Computed values

NbTiO₄ (Cmmm, #65)
functional: optB88-vdW
D(E_F): 0.644 states/eV per atom

Zn₅Ni₄Pt (C2/m, #12), +3% strain along [100], no Poisson relaxation
functional: DFT-PBE
remark: doubtful
D(E_F): 0.282 states/eV per atom

CrMn3Te4 (C2/m)
functional: DFT (LDA)
D(E_F): 0.590 states/eV per atom
spin polarization near the Fermi level: -41.93 %
largest local spin magnetic moment μ_spin: 3.080 μB

BiCd₂Br (P6̄m2, #187)
functional: DFT (r2SCAN)
D(E_F): 0.465 states/eV per atom
mean Fermi velocity ⟨v_F⟩: 5.548 10⁵ m/s

VNbTaZrC₄ (R3m, #160), (0001) in-plane biaxial strain of +3%
functional: DFT-PBE
D(E_F): 0.463 states/eV per atom

anti-CdI2-type Ag₂F
functional: PBE+D3+SOC
D(E_F): 0.123 states/eV per atom

InTlNP (R3m, #160), at p = 3 GPa
functional: DFT-PBE
D(E_F): 0.188 states/eV per atom

MoP (P63/mmc), +2% biaxial strain in the (0001) plane
functional: DFT-PBEsol
D(E_F): 0.422 states/eV per atom
mean Fermi velocity ⟨v_F⟩: 5.954 10⁵ m/s
strain energy: 12.89 meV per atom
average of the two in-plane principal stresses (tension taken as positive): 6.979 GPa

Tl2TaNbS5O (Pmmm)
functional: SCAN
remark: doubtful
D(E_F): 0.175 states/eV per atom

TaSnTe4 (P2/m)
functional: DFT (LDA)
D(E_F): 0.447 states/eV per atom

CoNiGeSi (P21), -1.5% biaxial strain in the (100) plane
functional: DFT (LDA)
D(E_F): 0.442 states/eV per atom
strain energy: 4.936 meV per atom
average of the two in-plane principal stresses (tension taken as positive): -4.747 GPa

Ga₂Ca (P6/mmm, #191), initialized in the P3̄m1 phase
functional: DFT (r2SCAN)
D(E_F): 0.425 states/eV per atom
mean Fermi velocity ⟨v_F⟩: 7.279 10⁵ m/s

fluorite-type NiSi₂
functional: optB88-vdW
D(E_F): 0.287 states/eV per atom
mean Fermi velocity ⟨v_F⟩: 7.005 10⁵ m/s

Sn₂CoCu₅ (Pmm2, #25), at p = 5 GPa
functional: DFT (r2SCAN)
D(E_F): 0.454 states/eV per atom

hcp Ru (P63/mmc)
functional: DFT (LDA)
remark: doubtful
D(E_F): 0.769 states/eV per atom

MnS (P63/mmc), at 3 GPa
functional: WC
D(E_F): 0.075 states/eV per atom
largest local spin magnetic moment μ_spin: 3.720 μB
observed: MnS (α, Fm-3m) at ambient pressure: ordered moment 5 μB (for Mn, 4.2 K)

NbZrSr₂O₆ (P4/mmm, #123)
functional: WC
D(E_F): 0.246 states/eV per atom

bcc Mo
functional: revTPSS
D(E_F): 0.584 states/eV per atom
mean Fermi velocity ⟨v_F⟩: 8.176 10⁵ m/s
Hill-averaged shear modulus G_H: 133.9 GPa
polycrystalline Young's modulus (Hill): 346.4 GPa
c11: 496.5 GPa
c12: 170.6 GPa
observed: shear modulus 120 GPa (bcc), Young's modulus 324 GPa (bcc), C11 455 GPa (single crystal), C12 172 GPa (bcc, single crystal, 300 K, adiabatic)

Bi2O2Te (I4/mmm)
functional: DFT-PBEsol
D(E_F): 0.040 states/eV per atom

TlCoMnNb (F4̄3m, #216)
functional: DFT-PBEsol
remark: not the ground state
D(E_F): 1.207 states/eV per atom
mean Fermi velocity ⟨v_F⟩: 1.892 10⁵ m/s
spin polarization near the Fermi level: -22.80 %
largest local spin magnetic moment μ_spin: 2.174 μB

Fe₄ZrSr (F4̄3m, #216)
functional: DFT (r2SCAN)
D(E_F): 0.968 states/eV per atom
spin polarization near the Fermi level: -73.90 %
largest local spin magnetic moment μ_spin: 2.547 μB

TiWS2Se2, sheet
functional: PBEsol+SOC
remark: doubtful
D(E_F): 0.434 states/eV per atom

GaAlC (F-43m)
functional: optB88-vdW
D(E_F): 0.307 states/eV per atom
mean Fermi velocity ⟨v_F⟩: 9.371 10⁵ m/s

MoTiSe₄ (P6̄m2, #187), at p = 6 GPa
functional: rev-vdW-DF2
D(E_F): 0.284 states/eV per atom